Simulation summary

Calculations on an O atom (bonded to 1 In, 2 Ga and 1 Zn; 3.66 Å from the defect) at an O vacancy (charge 0; the missing O was bonded to 1 Ga and 3 Zn; nearest metals Zn at 1.7 Å, Ga at 1.8 Å, Zn at 2.2 Å, Zn at 3.3 Å and Zn at 3.5 Å) in a-InGaZnO4 at a low density of 5.53 g/cm³ with LAK on r2SCAN geometries (remark: such values missed their lab check; a learned potential made the glass) yield a nuclear quadrupole coupling constant C_Q of ¹⁷O of -2.67 MHz. Calculations on an O atom (bonded to 3 In; 2.83 Å from the defect) at an O vacancy holding one H (charge +1; as H on metal; the missing O was bonded to 3 In and 1 Ga; nearest metals Ga at 1.7 Å, In at 2.2 Å, In at 2.5 Å, Ga at 3.3 Å and In at 3.4 Å) in amorphous indium gallium oxide with an atomic In:Ga ratio of 3:1 with LAK on r2SCAN geometries (remark: such values missed their lab check; a learned potential made the glass) yield a nuclear quadrupole coupling constant C_Q of ¹⁷O of 5.43 MHz. Calculations on an O atom (bonded to 2 In and 1 Ga; 3.60 Å from the defect) at an O vacancy holding one H (charge -1; as H on metal; the missing O was bonded to 1 In, 1 Ga and 2 Zn; nearest metals Zn at 1.6 Å, In at 2.0 Å, In at 2.2 Å, Zn at 2.3 Å and Ga at 3.0 Å) in amorphous InGaZnO_x (In/Ga/Zn molar ratio 4/2/3) with DFT-r2SCAN (remark: such values missed their lab check; a learned potential made the glass; it may ionize in a larger cell; metals trap two of the electrons, and in HSE06 such forms are almost never as stable as charge +1; the sign means little, as η is near 1) yield a nuclear quadrupole coupling constant C_Q of ¹⁷O of -5.14 MHz and an electric field gradient asymmetry parameter of 0.97. Calculations on an O atom (bonded to 2 Ga and 1 Zn at 1.85 to 2.06 Å) in amorphous InGaZnO_x (In/Ga/Zn molar ratio 1/1/2) (defect-free quenched configuration #3) with LAK on r2SCAN geometries (remark: such values missed their lab check; a learned potential made the glass) yield a nuclear quadrupole coupling constant C_Q of ¹⁷O of 1.59 MHz.